First-principles data

* cubic niobium iron antimonide (110) surface [F-43m], 10.4-Å-thick slab: DFT (PBEsol) work function 4.18 eV
* monoclinic Si6C3SnGe2 [Cm]: MACE-MPA-0 (machine-learned potential) aggregate compressional wave velocity V_P 6.462 km/s, S-wave velocity of the polycrystalline material 3.217 km/s, θ_D^el 422.9 K
* tetragonal Hf6ZrInN8 [I4/mmm], neutral Hf vacancy, 32 atoms per supercell: DFT (r2SCAN) electronic density of states near the Fermi level (within about 0.4 eV) 0.236 states/eV per atom
* zinc-blende gallium arsenide (110) surface, 14.3-Å-thick slab: HSE06@PBE electron affinity (EA) 3.89 eV [observed: electron affinity 4.07 eV (single crystal, (110) face, photoelectric threshold minus gap)]
* orthorhombic Ba2PdO3 [Immm], neutral O vacancy (next to 2 Pd), 30-atom simulation cell, with respect to the elemental phases: DFT (PBE) formation energy 2.72 eV
* hexagonal NbWS4 [P-6m2], Cl replacing S (next to 3 Nb), dopant: Cl, 25%: PBE+D3(BJ) (remark: doubtful: the average over energy may be far from the value at the Fermi level itself, and can even change the other way) electronic density of states near the Fermi level (within about 0.4 eV) 0.024 states/eV per atom
* BiSbS3 [R3m], sheet, 3 layers: GLLB-SC computed minimum direct band gap 1.047 eV
* orthorhombic MnIrB4 [Pmm2]: PET-OMat-S (machine-learned potential) formation enthalpy -0.26 eV atom⁻¹